Computed values

We ran PBEsol on F6InNa2Sc in #225 and found that its mean atomic volume is 17.9 Å³/atom.
When Al6N5P in #156 is calculated with PBE, the formation energy per atom is -1.13 eV/atom.
We ran PBE on Hf2N5Nb2Zr in #166 (+2% (0001) biaxial strain) and found that its mean atomic volume is 11.6 Å³/atom.
We ran PBE on ordered Ba0.5Sr0.5TiO3 in #123 (under uniaxial strain of +2% in the [110] direction, other dimensions fixed) and found that its average nearest-neighbor distance is 2.166 Å, its minimum first-shell distance around Ti is 1.991 Å and its longest center-to-vertex distance in the Ti coordination polyhedron is 2.035 Å.
We ran r²SCAN on GeN4Si2 in #74 (remark: without LO-TO splitting) and found that its highest phonon wavenumber at q = 0 (without LO–TO splitting) is 930 cm⁻¹.
We ran GLLB-SC on SnSi3O8 in Cmmm (+1.12% shear strain between [010] and [001]) and found that its computed Eg^dir is 6.153 eV.
We ran PBE on ordered Hf0.5Zr0.5O2 in #115 (remark: doubtful: it includes the strain energy of another functional's geometry) and found that its formation energy per atom is -3.40 eV/atom.
When CGeSi2 in #160 is calculated with rSCAN, the electronic DOS in a window of about ±0.2 eV centered on the Fermi energy is 0.190 states/eV per atom and the mean Fermi velocity ⟨vF⟩ is 6.307 10⁵ m/s.
We ran r²SCAN on Ru2N in R-3m and found that its electronic DOS in a window of about ±0.2 eV centered on the Fermi energy is 1.048 states/eV per atom and its mean Fermi velocity ⟨vF⟩ is 4.361 10⁵ m/s.
When SbO2 (antimony dioxide) in #225 is calculated with SevenNet-0 (machine-learned potential), the E − E(C2/c) is 388.7 meV atom⁻¹.
When C2GePb3 in #156 is calculated with PBEsol, the electronic DOS in a window of about ±0.4 eV centered on the Fermi energy is 0.238 states/eV per atom.
When Ti2HfCN2 in P3m1 is calculated with TPSS, the electronic DOS in a window of about ±0.2 eV centered on the Fermi energy is 0.352 states/eV per atom.
When ordered SnTe1.5Se0.5 in #166 is calculated with SevenNet-l3i5 (machine-learned potential), the mean atomic volume is 33.8 Å³/atom.
When ordered Sn0.625Si0.375 in #156 is calculated with r²SCAN, the electronic DOS in a window of about ±0.4 eV centered on the Fermi energy is 0.114 states/eV per atom.
We ran r²SCAN on Sc8InGaAl2N12 in P-1 (-3% biaxial strain in the (001) plane) (remark: doubtful) and found that its average electronic part of the relative permittivity is 8.294 and its polarization-averaged long-wavelength refractive index is 2.880.
When Tl2SnCl6 (thallium hexachlorostannate) in #225 ((001) in-plane biaxial strain of -3.6%, no out-of-plane cell relaxation) is calculated with LDA, the E_strained − E_unstrained is 18.53 meV atom⁻¹ and the half-trace of the in-plane stress tensor (compression negative) is -3.853 GPa.